Computed values

At the r²SCAN level, the neutral Si vacancy (next to 1 Ge and 3 Si) in GeSi (R3m) (biaxial ε∥ = +2.4% in (0001) ({111} in cubic indices), 32 atoms/cell, Si-rich chemical potentials) (remark: doubtful: it includes the strain energy of another functional's geometry) shows a ΔEf of 3.31 eV.